Computed values

α-BLi3O3 by revPBE+D3 (remark: of the electrons alone, at long wavelengths) → refractive index (RI) 1.63, birefringence δ 0.0752
rock-salt CaS in Fm-3m, no. 225 by PBE0 (remark: of the electrons alone, at long wavelengths) → refractive index (RI) 2.10, birefringence δ 0.000
6H-perovskite Ba3MgO9Sb2 by HSE06+D3 (remark: of the electrons alone, at long wavelengths) → refractive index (RI) 1.89, birefringence δ 0.0256
ZB AsGa by LDA (remark: of the electrons alone, at long wavelengths) → refractive index (RI) 3.74, birefringence δ 0.000; vs expt.: refractive index = 3.3 (298 K)
delafossite AlCuO2 in R-3m, no. 166 by HSEsol (remark: of the electrons alone, at long wavelengths) → refractive index (RI) 2.15, birefringence δ 0.281
1:2 ordered perovskite Ba3MgNb2O9 by PBE (remark: of the electrons alone, at long wavelengths) → refractive index (RI) 2.20, birefringence δ 0.0406
FK in Fm-3m, no. 225 by LDA (remark: of the electrons alone, at long wavelengths) → refractive index (RI) 1.45, birefringence δ 0.000; vs expt.: refractive index = 1.363 (cubic, at 589 nm, 298 K)
CoBr2 in P-3m1 by PBE+U (remark: of the electrons alone, at long wavelengths) → refractive index (RI) 1.95, birefringence δ 0.438